Calculated properties

Calculations on a pair made of a La dopant on a Zr site and a vacant O site in monoclinic ZrO2 (charge +2, spin 1/2, on the O site with 3 Zr at a mean 2.09 Å, about C1 symmetry, nucleus: O with 3 Zr at 2.15 to 2.62 Å and 1 O at 2.43 Å, with the most spin) with HSE06 yield a site-projected net spin of p character (PAW sphere) of 0.629 electrons. With HSE06, we obtain for a Tc dopant on a Sn site in rutile SnO2 (space group #136) (charge 0, spin 3/2, about D2h symmetry, nucleus: O with 3 Sn at 2.06 to 2.07 Å, 3.81 Å from the atom with the most spin, mean of 4 alike) a site-projected net spin of p character (PAW sphere) of 0.004 electrons. Calculations on a pair made of a C dopant on an O site and an Y dopant on an Al site in α-Al2O3 (charge +3, spin 1/2, about C1 symmetry, nucleus: O with 4 Al at 1.84 to 2.00 Å, 2.57 Å from the atom with the most spin) with HSE06 yield a site-projected net spin of p character (PAW sphere) of 0.024 electrons. Calculations on a pair made of a F dopant on an O site and a vacant O site in A-type La2O3 (charge -2, spin 3/2, on the O site with 6 La at a mean 2.73 Å and the O site with 4 La at a mean 2.39 Å, about Cs symmetry, nucleus: O with 4 La at 2.30 to 2.48 Å, 4.63 Å from the atom with the most spin) with HSE06 (remark: the ground state is unsure) yield a site-projected net spin of p character (PAW sphere) of 0.024 electrons. Calculations on a pair made of an Al dopant on a Si site and a S dopant on an O site in α-quartz SiO2 (charge 0, spin 1/2, about C1 symmetry, nucleus: O with 2 Si at 1.61 to 1.62 Å, 3.36 Å from the atom with the most spin) with HSE06 yield a site-projected net spin of p character (PAW sphere) of 0.006 electrons. With HSE06, we obtain for an Y dopant on a Ti site in rutile (TiO2) (charge 0, spin 1/2, about C1 symmetry, nucleus: O with 3 Ti at 1.93 to 2.04 Å, 2.73 Å from the atom with the most spin) a site-projected net spin of p character (PAW sphere) of 0.027 electrons. With HSE06, we obtain for a pair made of a N antisite on the O site and an O antisite on the N site in Si2N2O (space group #36) (charge -1, spin 1/2, about C1 symmetry, nucleus: O with 2 Si at 1.62 Å, 3.5 Å from the atom with the most spin) (remark: this charge is never the stable one) a site-projected net spin of p character (PAW sphere) of 0.005 electrons. With HSE06, we obtain for a pair made of an Al dopant on an Y site and an Al dopant on an Y site in cubic Y2O3 (charge -1, spin 1/2, on the Y site with 6 O at a mean 2.28 Å and the Y site with 6 O at a mean 2.28 Å, about C1 symmetry, nucleus: O with 4 Y at 2.23 to 2.35 Å, 4.47 Å from the atom with the most spin) a site-projected net spin of p character (PAW sphere) of 0.014 electrons. With HSE06, we obtain for a pair made of an Y dopant on a Hf site and the H interstitial in ordered Hf0.5Zr0.5O2 (space group #7) (polar orthorhombic phase, Hf and Zr in alternate (001) planes, charge -1, spin 1/2, about C1 symmetry, nucleus: O with 1 H at 1.02 Å, 1 Hf at 2.11 Å, 1 Zr at 2.24 Å and 1 Y at 2.38 Å, 3.44 Å from the atom with the most spin) (remark: this charge is never the stable one) a site-projected net spin of p character (PAW sphere) of 0.052 electrons. With HSE06, we obtain for a Te dopant on an O site in bixbyite In2O3 (space group #206) (charge +1, spin 1/2, about C1 symmetry, nucleus: O with 4 In at 2.14 to 2.28 Å, 3.36 Å from the atom with the most spin) (remark: this charge is never the stable one) a site-projected net spin of p character (PAW sphere) of 0.043 electrons. Calculations on an Os dopant on a Ga site in wurtzite GaN (space group #186) (charge 0, spin 1/2, about Cs symmetry, nucleus: N with 3 Ga at 1.92 to 1.96 Å and 1 Os at 2.05 Å, 2.05 Å from the atom with the most spin, mean of 2 alike) with HSE06 yield a site-projected net spin of p character (PAW sphere) of 0.025 electrons. With HSE06, we obtain for an Ir dopant on a Zn site in wurtzite ZnO (space group #186) (charge +1, spin 1, about Cs symmetry, nucleus: O with 3 Zn at 1.96 to 1.99 Å and 1 Ir at 2.14 Å, 2.14 Å from the atom with the most spin) a site-projected net spin of p character (PAW sphere) of 0.147 electrons. Calculations on a pair made of a Sn dopant on a Hf site and a Sn dopant on a Hf site in baddeleyite-type HfO2 (charge +1, spin 1/2, about C1 symmetry, nucleus: O with 1 Sn at 2.17 Å and 2 Hf at 2.18 to 2.24 Å, with the most spin) with HSE06 yield a site-projected net spin of p character (PAW sphere) of 0.644 electrons. With HSE06, we obtain for Li on Mg's site next to Na on Mg's site in MgO (space group Fm-3m) (charge -1, spin 1/2, about Cs symmetry, nucleus: O with 4 Mg at 2.00 to 2.05 Å, 1 Li at 2.11 Å and 1 Na at 2.20 Å, 3.27 Å from the atom with the most spin) (remark: HSE06, which gave the structure, may spread the hole too far) a site-projected net spin of p character (PAW sphere) of 0.034 electrons. Calculations on a pair made of a Mg dopant on an Al site and a vacant Al site in wurtzite AlN (space group #186) (charge 0, spin 1, about Cs symmetry, nucleus: N with 3 Al at 1.89 to 1.90 Å, with the most spin) with HSE06 (remark: the ground state is unsure; may be spin-contaminated) yield a site-projected net spin of p character (PAW sphere) of 0.527 electrons. Calculations on a pair made of a F dopant on an O site and a P dopant on a Si site in zircon (ZrSiO4) (charge +1, spin 1/2, about Cs symmetry, nucleus: O with 1 Si at 1.65 Å and 2 Zr at 2.18 to 2.25 Å, 2.57 Å from the atom with the most spin) with HSE06 (remark: this charge is never the stable one) yield a site-projected net spin of p character (PAW sphere) of 0.045 electrons.